Computed values

[rev-vdW-DF2] CH₃CH* on Al-terminated D0₂₃ (tI16) ZrAl₃(110): net Bader charge on the adsorbate = -1.38 e, work function change on adsorption (one adsorbate per 1.47 nm²) = 0.07 eV, highest harmonic wavenumber of the adsorbate = 2948 cm-1
[PBEsol + Kubo-Greenwood] Ni5Al3 [Cmmm], randomly placed Ni atoms on Al sites, 6.2 per 100 lattice sites, or 17% of the Al sites, begun with parallel moments, atoms at rest, averaged over directions: residual resistivity of one spin channel alone (spin parallel to the starting moments) = 140 μΩ cm, residual resistivity of one spin channel alone (spin antiparallel to the starting moments) = 140 μΩ cm
[HSE06 on r2SCAN geometries] a-InGaZnO (In:Ga:Zn = 2:3:1), O atom (bonded to 2 Ga and 1 Zn; 2.47 Å from the defect) at interstitial H (charge +1; as a hydroxyl; nearest metals Ga at 2.5 Å, Ga at 2.6 Å, Ga at 2.6 Å, Zn at 2.7 Å and In at 2.8 Å) (remark: such values missed their lab check; a learned potential made the glass): quadrupole coupling C_Q of ¹⁷O = 6.00 MHz
[PBEsol on rescaled r2SCAN geometries] Ti5Si3 [P63/mcm], interstitial F, most stable site, F next to 6 Ti, F taken from F2 gas (remark: not checked against measurements): solution energy (without zero-point energy) = -3.94 eV, solution energy (with zero-point energy from r2SCAN) = -3.93 eV